r²SCANh run on NiSeO₄ [Cmcm, No. 63], substitutional S impurity at the Se site, 1-in-6 replacement finished: computed largest eigenvalue gap in the neighborhood of the Fermi level = 3.607 eV, computed ε(lowest unoccupied) − ε(highest occupied) = 3.607 eV, cell spin magnetic moment = 12 μ_B, max. atomic spin moment m_s = 1.755 μ_B
rSCAN run on sodium beryllium arsenide NaBe₄As₃ [R3̄m, No. 166], neutral O interstitial defect, 32-site supercell finished: computed largest eigenvalue gap in the neighborhood of the Fermi level = 0.958 eV, computed ε(lowest unoccupied) − ε(highest occupied) = 0.958 eV
DFT-PBEsol run on monoclinic TaLaO₄, substitutional Sc impurity at the La site, 1-in-4 replacement finished: computed largest eigenvalue gap in the neighborhood of the Fermi level = 3.532 eV, computed ε(lowest unoccupied) − ε(highest occupied) = 3.532 eV
DFT-HSE06 run on Be3ZnS3Se [R3m], Sb substituting for Se, 1 in 4 finished: computed largest eigenvalue gap in the neighborhood of the Fermi level = 0.710 eV, computed ε(lowest unoccupied) − ε(highest occupied) = 0.000 eV